Calculated properties

DFT-r2SCAN run on Sr₃PbSe₄ (P4/mmm), (001) biaxial strain, ε = -0.5% finished: theoretical smallest direct gap = 1.600 eV